DFT (r2SCAN) gives half-Heusler ZrPtSn (remark: signs depend on the cell's orientation) a piezoelectric strain coefficient (d14) of -0.2 pC/N.
r2SCAN+U and HSE06 gives Sr₂MnTiO₅ (Ima2, orthorhombic) (remark: signs depend on the cell's orientation) a piezoelectric strain coefficient (d15) of -6.5 pC/N, a piezoelectric strain coefficient (d24) of 12.6 pC/N, a piezoelectric strain coefficient (d31) of -20.6 pC/N, a piezoelectric strain coefficient (d32) of 13.2 pC/N and a piezoelectric strain coefficient (d33) of 15.3 pC/N.
r2SCAN and HSE06 gives Ba₃NbO₆ (P1, triclinic) (remark: signs depend on the cell's orientation) a piezoelectric strain coefficient (d21) of 3.6 pC/N, a piezoelectric strain coefficient (d22) of -10.7 pC/N, a piezoelectric strain coefficient (d23) of 5.0 pC/N, a piezoelectric strain coefficient (d24) of -9.8 pC/N, a piezoelectric strain coefficient (d25) of -1.3 pC/N and a piezoelectric strain coefficient (d26) of -1.4 pC/N.
r2SCAN+rVV10 and r2SCAN gives HgCd₂Te₃ (Cc, monoclinic) (remark: signs depend on the cell's orientation) a piezoelectric strain coefficient (d11) of 1.9 pC/N, a piezoelectric strain coefficient (d12) of -1.9 pC/N, a piezoelectric strain coefficient (d13) of 0.0 pC/N, a piezoelectric strain coefficient (d15) of 2.7 pC/N, a piezoelectric strain coefficient (d24) of 3.4 pC/N and a piezoelectric strain coefficient (d26) of -3.2 pC/N.